DFT results

r²SCAN run on Au4CuSn3 (space group Pmm2) (remark: doubtful: two programs disagree under PBEsol) finished: lattice parameter b = 5.720 angstrom